DFT results

MACE-MPA-0 (machine-learned potential) gives Nb3HfCN3 (P4mm) an isotropic shear modulus μ (Hill approximation) of 105.8 GPa, a modulus of elasticity (Hill average) of 284.5 GPa, a c11 of 488.7 GPa, a c12 of 304.9 GPa, a c13 of 174.9 GPa and a c33 of 470.5 GPa.